First-principles data

Crystal & Symmetry & System & Method & Remark & Enthalpy of formation [eV per atom] \\
\hline
orthorhombic Zr2Ni3Ge2Si2 & #64 & - & GGA-PBE & - & -0.67 \\
AlAgO3 & Pm-3m & - & WC & - & 0.03 \\
cubic TiTaRu4 & #216 & - & GGA-PBE & - & -0.10 \\
tetragonal ordered GeHf0.5Ti0.5O3 & #123 & - & MACE-MPA-0 (machine-learned potential) & - & -2.19 \\
orthorhombic Ta2MoCN2 & #38 & - & PET-MAD-S 1.6 (machine-learned potential) & - & -0.81 \\
trigonal InB3N2As2 & #156 & - & SCAN & doubtful: it includes the strain energy of another functional's geometry & 0.68 \\
tetragonal NdMn2Si2 & #139 & - & GGA-PBEsol & - & -0.57 \\
Na2PtVO4 & C2/m & - & LDA & doubtful: it includes the strain energy of another functional's geometry & -1.64 \\
rock-salt ZrS & #225 & - & GGA-PBEsol & - & -1.56 \\
orthorhombic Ca2CoGaO5 & #46 & - & PBE+U & - & -2.51 \\
Sb3B5As8 & Pm & - & revTPSS & doubtful: it includes the strain energy of another functional's geometry & 0.24 \\
monoclinic HfNbV2O8 & #12 & ferromagnetic configuration & MS2 & doubtful: it includes the strain energy of another functional's geometry & -2.91 \\
monoclinic ordered Ta0.5Nb0.5P & #5 & - & GGA-PBE & doubtful: it includes the strain energy of another functional's geometry & -1.00 \\
orthorhombic W3SnSe8 & #25 & - & PBE+D3(BJ) & - & -0.31 \\
orthorhombic Ti3MoSi3Ge & #25 & - & GGA-PBEsol & - & -0.47 \\
orthorhombic Sr2TiSnO6 & #38 & - & GGA-PBE & - & -2.67 \\